First-principles data

We ran r2SCAN on Ca2AgZn6 (Fm-3m) and found that its R(450 nm) is 74 %, its R(550 nm) is 81 %, its R(633 nm) is 83 % and its R(650 nm) is 83 %.

When AuAgMgCa (F-43m, cubic) is calculated with r2SCAN, the R(450 nm) is 79 %, the R(550 nm) is 84 %, the R(633 nm) is 87 % and the R(650 nm) is 87 %.

We ran r2SCAN on Ru4Zr3Hf (Pmmm, orthorhombic) and found that its R(450 nm) is 48 %, its R(550 nm) is 50 %, its R(633 nm) is 53 % and its R(650 nm) is 54 %.

We ran r2SCAN on Sr2IrZn3 (Fmmm) and found that its R(450 nm) is 52 %, its R(550 nm) is 47 %, its R(633 nm) is 48 % and its R(650 nm) is 50 %.

We ran r2SCAN on GaAlSn (F-43m) and found that its R(450 nm) is 82 %, its R(550 nm) is 90 %, its R(633 nm) is 91 % and its R(650 nm) is 90 %.

When Ir2RuLa6Br3 (C2/m, monoclinic) is calculated with r²SCAN+rVV10, the R(450 nm) is 35 %, the R(550 nm) is 31 %, the R(633 nm) is 36 % and the R(650 nm) is 36 %.

We ran r2SCAN on Zr2SnN (R-3m) and found that its R(450 nm) is 49 %, its R(550 nm) is 50 %, its R(633 nm) is 52 % and its R(650 nm) is 55 %.

When γ-TiCu (P4/nmm) is calculated with r2SCAN, the R(450 nm) is 53 %, the R(550 nm) is 65 %, the R(633 nm) is 60 % and the R(650 nm) is 60 %.

We ran r2SCAN on Ni5Sc6Ge (Immm, orthorhombic) and found that its R(450 nm) is 41 %, its R(550 nm) is 35 %, its R(633 nm) is 34 % and its R(650 nm) is 34 %.

We ran r2SCAN on NbCo2B2 (I4/mmm) and found that its R(450 nm) is 47 %, its R(550 nm) is 55 %, its R(633 nm) is 58 % and its R(650 nm) is 59 %.

We ran r2SCAN on Al5Ni2Sc (I4/mmm, tetragonal) and found that its R(450 nm) is 51 %, its R(550 nm) is 50 %, its R(633 nm) is 52 % and its R(650 nm) is 52 %.

We ran r2SCAN on MgIr2Ge (Cmcm) and found that its R(450 nm) is 50 %, its R(550 nm) is 52 %, its R(633 nm) is 54 % and its R(650 nm) is 54 %.

When Sc2Ni (Fd-3m) is calculated with r2SCAN, the R(450 nm) is 54 %, the R(550 nm) is 53 %, the R(633 nm) is 50 % and the R(650 nm) is 50 %.

We ran r²SCAN+rVV10 on V2RhS6 (C2/m, monoclinic) and found that its R(450 nm) is 39 %, its R(550 nm) is 39 %, its R(633 nm) is 41 % and its R(650 nm) is 42 %.

When Al3Zr2 (P4/m, tetragonal) is calculated with r2SCAN, the R(450 nm) is 47 %, the R(550 nm) is 50 %, the R(633 nm) is 53 % and the R(650 nm) is 54 %.

We ran r²SCAN+rVV10 on ZnLa2Sb4 (P-4m2, tetragonal) and found that its R(450 nm) is 45 %, its R(550 nm) is 45 %, its R(633 nm) is 41 % and its R(650 nm) is 40 %.

When Ni2UGe2 (I4/mmm, tetragonal) is calculated with r2SCAN, the R(450 nm) is 36 %, the R(550 nm) is 45 %, the R(633 nm) is 50 % and the R(650 nm) is 49 %.

We ran r2SCAN on Ga3Au2PtMg3 (P-62m, hexagonal) and found that its R(450 nm) is 55 %, its R(550 nm) is 73 %, its R(633 nm) is 77 % and its R(650 nm) is 77 %.

We ran r2SCAN on Cu6Mg2P5 (I4/mmm, tetragonal) and found that its R(450 nm) is 45 %, its R(550 nm) is 40 %, its R(633 nm) is 39 % and its R(650 nm) is 39 %.

When ThPdAl (P-62m) is calculated with r2SCAN, the R(450 nm) is 54 %, the R(550 nm) is 61 %, the R(633 nm) is 58 % and the R(650 nm) is 59 %.

We ran r2SCAN on Mg3NbPt12 (P4/mmm) and found that its R(450 nm) is 62 %, its R(550 nm) is 65 %, its R(633 nm) is 66 % and its R(650 nm) is 67 %.

When GaZn6CuBa2 (R-3m, rhombohedral) is calculated with r2SCAN, the R(450 nm) is 60 %, the R(550 nm) is 60 %, the R(633 nm) is 61 % and the R(650 nm) is 62 %.

When SnCuY (Pnma, orthorhombic) is calculated with r2SCAN, the R(450 nm) is 42 %, the R(550 nm) is 47 %, the R(633 nm) is 52 % and the R(650 nm) is 53 %.

When RuNiSr2O6 (I4/m, tetragonal) is calculated with r²SCAN+U, the R(450 nm) is 38 %, the R(550 nm) is 36 %, the R(633 nm) is 30 % and the R(650 nm) is 29 %.